FeIn2Zr6 in P-62m
functional: r2SCAN meta-GGA
Vzz at the Fe nucleus: 7.47 ×10²¹ V/m²
Fe-site field-gradient asymmetry parameter: 0.03
Vzz at the In nucleus: 16.1 ×10²¹ V/m²
In-site field-gradient asymmetry parameter: 0.00
size of the In NMR quadrupolar coupling CQ: 301 MHz
highest zero-field quadrupole resonance frequency of the In nuclei: 50.2 MHz

GaLa2P3Pt4 in P-4m2
functional: r2SCAN meta-GGA
Vzz at the La nucleus: -4.21 ×10²¹ V/m²
La-site field-gradient asymmetry parameter: 0.02
size of the La NMR quadrupolar coupling CQ: 21.0 MHz
highest zero-field quadrupole resonance frequency of the La nuclei: 4.49 MHz
Vzz at the Ga nucleus: -6.92 ×10²¹ V/m²
Ga-site field-gradient asymmetry parameter: 0.00